DFT results

Compound, System, Method, Remark, "Log10 of the net rate per site in s⁻¹, ignoring competing reactions (150 °C)", "Log10 of the net rate per site in s⁻¹, ignoring competing reactions (250 °C)", "Log10 of the net rate per site in s⁻¹, ignoring competing reactions (350 °C)", "Log10 of the net rate per site in s⁻¹, ignoring competing reactions (450 °C)"
"methylated amorphous SiO2 (a model of SiOCH), with 2.8 Si-CH3 and 1.4 OH per nm²", "reaction O-H* + Ru(PhEt)(Et-chd) → O-Ru(Et-chd)(PhEt·H)* (Ru(PhEt)(Et-chd) = (1-ethyl-1,4-cyclohexadiene)(ethylbenzene)ruthenium), 1.45 nm² cell, gas at 10 Pa", transition-state theory on ωB97M-V//r2SCAN+rVV10, "r2SCAN+rVV10 missed its lab check on sticking probabilities; a lower path may exist; one patch of a glass that a learned potential made; the product can fall back, so it assumes a further step that takes 1 s; the slab may have a lower form; with estimated vibrations", -12.1, -12.8, -13.3, -13.7